DFT results

| Formula | Symmetry | Theory | Result |
|---|---|---|---|
| V6Mo5Ir | Immm | the Boltzmann equation for a metal (on r2SCAN's electron-phonon coupling, with PBEsol's spin-orbit correction) | electron λ_mfp (300 K, r2SCAN, any SOC correction applied) 10.6 nm; intrinsic (phonon-limited) resistivity ρe-ph at room temperature (r²SCAN plus SOC correction, if any) 9.95 uOhm cm; ρ(300 K) for 8 nm × 8 nm wire (r2SCAN, SOC-corrected where applicable) 19.1 uOhm cm; Drude relaxation time at room temperature 15.7 fs; resistivity along the most resistive direction divided by that along the least resistive (r²SCAN, any spin-orbit correction included) 1.24; lowest principal value of ρe-ph at room temperature from r2SCAN with any correction for spin-orbit interaction 8.87 uOhm cm |
| Zr4CuGa | No. 97 | phonons alone in r2SCAN, at 300 K | electron λ_mfp (300 K, r2SCAN, any SOC correction applied) 2.7 nm; intrinsic (phonon-limited) resistivity ρe-ph at room temperature (r²SCAN plus SOC correction, if any) 96.98 uOhm cm |
| Ta3V2B6 | Cmmm | the Boltzmann equation for a metal (on r2SCAN's electron-phonon coupling, with PBEsol's spin-orbit correction) | electron λ_mfp (300 K, r2SCAN, any SOC correction applied) 10.2 nm; intrinsic (phonon-limited) resistivity ρe-ph at room temperature (r²SCAN plus SOC correction, if any) 14.32 uOhm cm; ρ(300 K) for 8 nm × 8 nm wire (r2SCAN, SOC-corrected where applicable) 26.3 uOhm cm; Drude relaxation time at room temperature 17.3 fs; resistivity along the most resistive direction divided by that along the least resistive (r²SCAN, any spin-orbit correction included) 1.21; lowest principal value of ρe-ph at room temperature from r2SCAN with any correction for spin-orbit interaction 13.28 uOhm cm |
| GaSnO2 | No. 166 | the Boltzmann equation for a metal (on r2SCAN's electron-phonon coupling, with PBEsol's spin-orbit correction) | electron λ_mfp (300 K, r2SCAN, any SOC correction applied) 20.7 nm; intrinsic (phonon-limited) resistivity ρe-ph at room temperature (r²SCAN plus SOC correction, if any) 8.53 uOhm cm; ρ(300 K) for 8 nm × 8 nm wire (r2SCAN, SOC-corrected where applicable) 14.8 uOhm cm; Drude relaxation time at room temperature 13.2 fs; resistivity along the most resistive direction divided by that along the least resistive (r²SCAN, any spin-orbit correction included) 18.91; lowest principal value of ρe-ph at room temperature from r2SCAN with any correction for spin-orbit interaction 5.84 uOhm cm |